| compound | symmetry | case | theory | remark | result |
|---|---|---|---|---|---|
| SrYAgS<sub>2</sub>Se | Cmcm, orthorhombic | - | HSE06 | without LO-TO splitting | highest Γ-point phonon frequency 277 1/cm |
| GaAl4N5 | I-4 | - | PBEsol | - | bulk elastic modulus 199 GPa |
| LaYO<sub>3</sub> | P-3m1, trigonal | - | PBEsol | - | lowest optical phonon frequency at Γ (imaginary shown as negative) 72.22 1/cm; direction-averaged lattice contribution to the thermal conductivity at 300 K 3.141 W/(m K); κ<sub>L</sub> perpendicular to c at 300 K 3.147 W/(m K); c-axis phonon thermal conductivity κ<sub>ph</sub> at T = 300 K 3.130 W/(m K); isotropic average of the lattice thermal conductivity tensor at 300 K in the absence of isotopic disorder 3.142 W/(m K) |
| YBiO4 | C2/c | - | HSE06 | - | calculated E<sub>g</sub>^dir 2.329 eV |
| LaRu<sub>2</sub>SiAs | I4mm, tetragonal | (001) in-plane biaxial strain of -0.5% | r2SCAN | - | D(E) averaged from about 0.2 eV below to about 0.2 eV above E<sub>F</sub> 0.433 states/eV per atom; strain energy 0.930 meV per atom; average in-plane normal stress (+ tensile, − compressive) -1.572 GPa |
| PdAl<sub>2</sub> | P-62m, hexagonal | - | HSE06 | - | atomic volume 15.1 Å³ per atom |
| chalcopyrite CuAlTe<sub>2</sub> | - | (100) in-plane biaxial strain of -1.5% | MACE-MPA-0+D3(BJ) (machine-learned potential) | without LO-TO splitting | highest Γ-point phonon frequency 312 1/cm |
| CaPd2Ga3 | P6/mmm | - | BLYP | - | atomic volume 19.4 Å³ per atom |